DFT results

| crystal | functional | remark | out-of-plane diffusion barrier across the sheet from the top side, from the landing site [eV] | crossing barrier from the lower face to the upper face, with the landed adatom as initial state [eV] |
|---|---|---|---|---|
| single Re atom on free-standing monolayer 1H-WSe2 with one Se of the top layer substituted by O | RPBE on r²SCAN+rVV10 geometries | not checked against measurements; a trap on the path costs more to leave; leaving the opening costs more | 0.38 | 1.57 |
| single Ca atom on Se-deficient freestanding monolayer 1H-WSe2, two neighbouring Se atoms removed from the top surface | r²SCAN+rVV10 | not checked against measurements; assumes that the spin changes freely | 5.10 | 3.82 |